[r²SCAN+rVV10] In4Sb4SeS3 (space group Cm) (remark: doubtful: it includes the strain energy of another functional's geometry): energy of mixing from InSbSe and InSbS in the Pm structure = -0.712 meV/atom